Simulation summary

elementary step AlCl3* → AlCl2* + Cl* on the Al-terminated (110) surface of Al3Ti at a preadsorbed Al coverage of 17.1 nm⁻², 1.4 nm² cell by rev-vdW-DF2 -> Al-Cl bond length in the transition state (breaking bond) 3.17 Å, magnitude of the imaginary vibrational wavenumber at the saddle point, slab kept rigid 32 cm⁻¹, net Bader charge of the adsorbate at the transition state -1.26 e, ΔE_ZPE‡ for the forward reaction -0.02 eV
aqueous cleavage of the Si-Si bond of SiF3-SiH2PH2 (a cluster model of phosphorus-doped silicon) by OH⁻, 3 further explicit waters, etchant at 1 mol/L, associative path by ωB97M-V/SMD//B3LYP-D4 (remark: this method missed its lab check) -> gas-phase electronic energy component of the Gibbs free energy of activation at 25 °C 44.3 kJ/mol, continuum solvation contribution to ΔG‡ at 25 °C 32.0 kJ/mol, ΔZPE‡ at 25 °C -7.2 kJ/mol, finite-temperature enthalpy correction to the Gibbs free energy barrier (without ZPVE) at 25 °C -0.4 kJ/mol, contribution of the entropy of activation to ΔG‡ at 25 °C (−TΔS‡) -0.2 kJ/mol
Nb [Im-3m], diffusion of Nb-site Mg via Nb vacancies, path: the lowest for long-range travel by RPBE (remark: a rival form or path lies close; the same calculation in PBEsol missed its lab check) -> migration volume ΔVm = ∂Em/∂P -0.1 Å^3, minimum ∂Em/∂ε_biax over orientations, (110) plane, tensile strain positive -72 meV/%, maximum ∂Em/∂ε_biax over orientations, (110) plane, tensile strain positive 57 meV/%, lowest (signed) strain coefficient of the migration energy among orientations, under uniaxial tension along [100] -8 meV/%, upper limit over orientations of the slope of hopping barrier versus tensile strain, uniaxial loading along [100] 5 meV/%
bimolecular gas-phase abstraction step F + AlH(CH3)2 → Al(CH3)2 + HF by ωB97X-D3(BJ) -> partial atomic charge (Hirshfeld) on Al in product 1 0.37 e, length of the newly formed F–H bond in the second product 0.93 Å, BO_Mayer(F–H) of the new bond in product 2 0.97, Hirshfeld atomic charge of F in the second reaction product -0.22 e
monoclinic HfO2(001) after fluorination, with 7.6 F atoms/nm² in bridge sites, C atom (bonded to 3 H and Si; one of 2 alike) of intact adsorbed SiMe2(NMe2)2, coverage 0.95 per nm² by HSE06 ΔSCF on r2SCAN+rVV10 geometries (remark: not checked against measurements; one of several forms of this termination; the surface is metastable, as it has a lower form) -> ΔBE(C 1s) relative to C bonded to 3 H and 1 Si in Me2Si(NMe2)2(g) 0.37 eV
IrAl [Pm-3m], Cr migration by the vacancy mechanism, on Al's site, paired with a vacancy of Al by optB86b-vdW on r2SCAN geometries (remark: the same calculation in r2SCAN missed its lab check) -> activation energy of diffusion at a fixed vacancy concentration 3.34 eV
α-Al2O3, V(Al)-Ge(Al), in its lowest form at each charge by HSE06 (remark: not checked against measurements) -> relaxation volume ΔV_rel of the -1 charge state, Fermi energy at the valence band edge 4.3 Å^3, ΔV_rel (q = -1, EF = EC) -3.9 Å^3
In-Ga-Zn oxide (amorphous, 1:2:1 metal atomic ratio), Zn atom (bonded to 4 O; to 5 O without the defect; 3.66 Å from the defect) at an O vacancy holding one H (charge -1; as H on metal; the missing O was bonded to 1 In and 2 Ga; nearest metals Ga at 1.9 Å, Ga at 1.9 Å, Zn at 3.0 Å, Ga at 3.1 Å and Ga at 3.2 Å) by LAK on r2SCAN geometries (remark: such values missed their lab check; a learned potential made the glass; it may ionize in a larger cell; metals trap two of the electrons, and in HSE06 such forms are almost never as stable as charge +1; includes a lasting rearrangement of the glass) -> ⁶⁷Zn quadrupole coupling constant (C_Q) -19.6 MHz
OH/H-terminated Si(100)-(2×1) (one of each per dimer, all OH on the same side of the dimer row), band of the bend of SiH bonded to three Si (2 modes per cell) at the reacting site after the step O-H* + O-HfCl3* → (O)2HfCl2* + HCl (earlier: HfCl4 binds at O-H and loses Cl as HCl), 1.2 nm² cell by r2SCAN+rVV10 (remark: the product may have lower forms) -> ω_harm (intensity-weighted mean) 616 cm⁻¹, harmonic wavenumber ν̃ of the deuterated analogue (D instead of H) 458 cm⁻¹
w-InN, Mo(In), charge +3, no free-carrier scattering, averaged over directions by HSE06 (partly with r2SCAN force constants) + T-matrix and Boltzmann transport (remark: the same calculation in r2SCAN missed its lab check on dopants that give free carriers; the defect's scattering is probably a little low; the change in the bonds probably reaches beyond the atoms calculated; from a small supercell, whose images affect the defect strongly) -> κL at 300 K with 1 × 10¹⁷ defects/cm³ 132 W/m-K, κph (T = 300 K, n_def = 1 × 10¹⁸ cm⁻³) 128 W/m-K, lattice thermal conductivity (LTC) with 1 × 10^19 defects/cm^3 at T = 300 K 104 W/m-K, κ_latt(300 K) at a defect concentration of 1×10²⁰ cm⁻³ 56.1 W/m-K, lattice thermal conductivity at 300 K for a defect concentration of 1 × 10²¹ cm⁻³ 21.9 W/m-K
reaction Ru(CH2CHCHCH2)(PhEt)* + O* → Ru(CH2CHCHCH2)* + cyclo[C(CH2CH3)(O)CHCHCHCHCH]* on Ru(0001), PhEt: ethylbenzene by harmonic transition-state theory on optB88-vdW//rev-vdW-DF2 (remark: the same calculation in rev-vdW-DF2 missed its lab check on barriers; a bond is so stretched that an adsorbate may be little more than its pieces; the saddle is only one stage's, and another may be higher; a lower path, on which other bonds change too, may exist; the barrier may be far too high, as the path may not begin at the reactant's lowest pose; the path may not begin at the reactant's pose; DFT didn't follow the whole path) -> base-10 logarithm of the per-site forward rate constant in s⁻¹ at 200 °C and unit coverages -8.4, base-10 logarithm of the per-site forward rate constant in s⁻¹ at 300 °C and unit coverages -4.8, base-10 logarithm of the per-site forward rate constant in s⁻¹ at 400 °C and unit coverages -2.2
the gas-phase abstraction ScBr3 + SiCl3 → ScBr2 + SiBrCl3 by r2SCAN-D4//ωB97X-D3(BJ) (remark: the same calculation in ωB97M-V missed its lab check on transition metals' reaction enthalpies) -> enthalpy change of the reaction at 298 K 79.8 kJ/mol
PtAl2 [Fm-3m], one extra Cl atom, having taken the site of one Pt, which it pushed off by RPBE (remark: not checked against measurements) -> relative formation energy of Cl (most stable site = 0) under extreme Pt-rich conditions, at which a native defect forms at no energy cost 0.00 eV, relative formation energy of Cl (most stable site = 0) under extreme Al-rich conditions, at which a native defect forms at no energy cost 1.30 eV, defect formation energy relative to the lowest-energy Cl site, with chemical potentials halfway between their extremes 0.60 eV
In-Ga-Zn oxide (amorphous, 4:1:1 metal atomic ratio), In atom (bonded to 4 O; to 6 O without the defect; 2.99 Å from the defect) at interstitial H (charge -1; as a hydroxyl; nearest metals Zn at 2.5 Å, In at 2.5 Å, In at 2.7 Å, In at 2.8 Å and In at 3.0 Å) by r2SCAN (remark: not checked against measurements; a learned potential made the glass; metals trap two of the electrons, and in HSE06 such forms are almost never as stable as charge +1; includes a lasting rearrangement of the glass; without the cell's charged background, about 0.2 eV higher per unit of positive charge; with the core hole its sign may differ) -> initial-state contribution to the In 1s binding energy shift from the average over In atoms in the defect-free film 0.56 eV, defect-induced initial-state shift in the In 1s binding energy of the same atom -0.10 eV
c-In2O3, F(O)-C(O), charge 0, spin 1/2, about C1 symmetry, nucleus: In with 5 O at 2.15 to 2.33 Å and 1 C at 2.21 Å, 2.21 Å from the atom with the most spin by r2SCAN on HSE06 geometries (remark: this charge is never the stable one; the isotropic part lacks core polarization) -> ¹¹⁵In isotropic hyperfine constant -7.55 MHz, axial component of the ¹¹⁵In hyperfine tensor, (A∥ − a_iso)/2 14.2 MHz
isolated Y atom dissolved in a-SiOₓ of composition x = 1.5, charge 0, mean over cells' lowest sites by r2SCAN (remark: this method missed its lab check; the glass is a bond-switching model) -> separation of the yttrium atom from its closest neighbor 2.04 Å
reaction Cu(P(CH3)3)(Cp)* → Cu(P(CH3)3)* + (Cp)* on Al-terminated θ-CuAl2(001) precovered with 15.9 Al per nm², 1.83 nm² cell by harmonic transition-state theory on RPBE//rev-vdW-DF2 (remark: an adsorbed state may be short-lived; the saddle has no imaginary mode on a rigid slab; the saddle is mainly another motion than the bond's breaking; may be too fast, as any rise to the separated fragments isn't counted) -> 200 °C forward rate constant, log10(k/s⁻¹) 10.9, 300 °C forward rate constant, log10(k/s⁻¹) 11.2, 400 °C forward rate constant, log10(k/s⁻¹) 11.4
reaction AlH(CH3)2* → AlH(CH3)* + CH3* on Al-terminated γ-TiAl(110) precovered with 10.2 CH3 per nm², 1.37 nm² cell by RPBE//rev-vdW-DF2 (remark: the layer has a lower arrangement that the search missed; the surface itself rearranges; the layer rearranges into a higher form than its reference, and a lower one may exist; may include a further rebuilding of the surface) -> apparent activation energy relative to the gas-phase reactant 3.85 eV
reaction 4 Ru(Me-amd)2(CO)2(g) + 3 SiCl4(g) + 10 H2(g) → Ru4Si3(s) + 8 CH3NCCH2(g) + 4 C2H4(g) + 8 CO(g) + 12 HCl(g) + 8 NH3(g), Me-amd: N,N'-dimethylacetamidinate by rev-vdW-DF2 (remark: this method missed its lab check, putting depositions too far uphill) -> reaction energy without zero-point or thermal corrections 25.03 eV, Gibbs reaction energy at 200 °C, all gases at 1 bar each 6.34 eV, Gibbs reaction energy at 300 °C, all gases at 1 bar each 2.66 eV, Gibbs reaction energy at 400 °C, all gases at 1 bar each -0.98 eV
the aqueous cleavage of the Hf-O bond of Hf(OH)3-OHf(OH)3 (a cluster model of HfO2) by H3PO4, 6 further explicit waters, etchant at 1 mol/L, a path on which the metal first binds the new group by ωB97M-V/SMD//B3LYP-D4 (remark: this method missed its lab check; no saddle was found, so a constrained structure stands in for it; includes the metal's uptake of water; the metal may hold too few waters; forms with a further bridge, which can be much lower, were left out) -> electronic energy of TS2 (Hf-O bond cleavage) relative to the separated reactants -216.8 kJ/mol
α-quartz SiO2 [P3221], S on O's site next to interstitial Li, net spin 1 μB at charge 0 and 0 μB at charge -1 by DD-r2SCAN (remark: one charge is never the lowest (negative U); such values missed their lab check) -> Franck–Condon relaxation energy in charge state 0 after a vertical transition from charge state -1 2.28 eV, mean number of phonons emitted (Huang–Rhys factor) on relaxing in charge state 0 from the charge -1 geometry 82, effective harmonic phonon energy of the q = 0 potential energy curve in the 0/-1 configuration coordinate diagram 25 meV, Franck–Condon relaxation energy in charge state -1 after a vertical transition from charge state 0 1.93 eV, mean number of phonons emitted (Huang–Rhys factor) on relaxing in charge state -1 from the charge 0 geometry 64, effective harmonic phonon energy of the q = -1 potential energy curve in the 0/-1 configuration coordinate diagram 26 meV
polar orthorhombic (Pca21) Hf0.5Zr0.5O2 with Sr on 3.12% of the cation sites, compensating vacancies on 1.56% of the O sites and uncompensated vacancies on 1.56% of the O sites, stress-free, one quasi-random Zr16Hf15SrO62 cell, uniform polarization reversal with oxygen crossing the cation planes, through Pbcm by r2SCAN+rVV10 (remark: not checked against measurements) -> ferroelectric switching barrier 142.5 meV per formula unit, energy difference between the reversed and initial states at fixed dopant positions 7.0 meV per formula unit, half the switched polarization along c 65.9 μC/cm²
gas-phase dissociative electron attachment e⁻ + NbCl4(OiPr) → NbCl4⁻ + OiPr by ωB97M-V//ωB97X-D3(BJ) (remark: not checked against measurements) -> reaction threshold energy from thermochemistry at 0 K 0.57 eV
Mg3CdTe4 [P-43m], N(Te), an ordered alloy by r2SCAN+rVV10 -> minimum N–Mg interatomic distance in charge state 0 2.00 Å, Δr(N) from the lattice site, q = 0 0.10 Å
ligand redistribution Sn(CH3)3Cl(g) + Al(CH3)3(g) → Sn(CH3)4(g) + Al(CH3)2Cl(g) by ωB97M-V//ωB97X-D3(BJ) -> Eckart tunneling coefficient of the highest-lying transition state at 100 °C 1, Eckart tunneling coefficient of the highest-lying transition state at 200 °C 1, Eckart tunneling coefficient of the highest-lying transition state at 300 °C 1, Eckart tunneling coefficient of the highest-lying transition state at 400 °C 1
In-Ga-Zn oxide (amorphous, 1:1:4 metal atomic ratio), mean spectrum of 8 random O atoms, defect-free, quenched sample 6, 1 eV broadening, energy scale calibrated to ZnO's measured peak by r2SCAN with a full core hole (remark: such values missed their lab check; a learned potential made the glass) -> O K-edge XANES onset energy at σ = 0.25 Mb 532.19 eV, O K-edge XAS intensity-weighted average energy (IWAE, 528–548 eV) 538.66 eV, O K-edge NEXAFS peak energy (sole peak) 534.5 eV
ScAl [Pm-3m], freestanding 0.95 nm (110) film, 4 atomic layers, 300 K, current along [001] by RPBE on rescaled r2SCAN geometries (remark: not checked against measurements) -> Sharvin conductance per unit width with EF shifted by -0.2 eV 3.68 G₀/nm, Sharvin conductance per unit width with EF shifted by -0.1 eV 4.74 G₀/nm, Sharvin conductance per unit width with EF shifted by +0.1 eV 5.44 G₀/nm, Sharvin conductance per unit width with EF shifted by +0.2 eV 5.97 G₀/nm
Rh(CH2CHCH)(CO)2 adsorbed on the Rh(100) surface by rev-vdW-DF2 (remark: this method missed its lab check) -> formation energy taking Rh(s), CH4(g), H2O(g) and H2(g) as the reference states 4.23 eV
second transition state in the aqueous cleavage of the Si-H bond of Si(SiH3)F2-H (a cluster model of silicon) by NH2O⁻, 3 further explicit waters, etchant at 1 mol/L, associative path; at this point: Si-O forms and H transfer by B3LYP-D4/C-PCM -> length of the Si–H bond to the leaving group 1.505 Å, magnitude of the imaginary frequency ν‡ 732 cm⁻¹, Si···O distance for the bond being formed 1.988 Å, angle between the incoming and leaving groups at the reaction center 87 °
reaction ZrCpCl2* + AlH3Cl* → ZrHCpCl2* + AlH2Cl* on Al-terminated D023-ZrAl3(110) by harmonic transition-state theory on optB88-vdW//rev-vdW-DF2 (remark: the same calculation in rev-vdW-DF2 missed its lab check on barriers) -> base-10 logarithm of the per-site forward rate constant in s⁻¹ at 200 °C and unit coverages 2.7, base-10 logarithm of the per-site forward rate constant in s⁻¹ at 300 °C and unit coverages 4.6, base-10 logarithm of the per-site forward rate constant in s⁻¹ at 400 °C and unit coverages 5.9, log10 of the reverse rate constant in s⁻¹ at 300 °C, per site at unit coverages 0.3
hydroxylated bixbyite Y2O3(111), with 3.1 bridging OH per nm², reaction O-H* + ZnEt2 → O-ZnEt* + C2H6 (first ligand exchange), 1.94 nm² cell by HSE06-D3(BJ)//r2SCAN+rVV10 (remark: r2SCAN+rVV10 missed its lab check on barriers) -> activation energy from the adsorbed state 1.20 eV, transition state energy with respect to the isolated reactants -0.38 eV, ΔE‡_rev (adsorbed products) 1.11 eV, ΔE‡_overall, largest rise from any state to a subsequent one, desorption step included 1.20 eV
Ti2AlN [P6_3/mmc], vacancy-mediated migration of Rh, on Al's site, paired with a vacancy of Al by r2SCAN (remark: not checked against measurements) -> impurity–vacancy binding energy (positive if attractive) 0.03 eV